monoclinic AlGa$_2$InP$_4$(010) slab (space group Cm), 9.8-Å-thick slab by PBEsol -> electron affinity χ 3.94 eV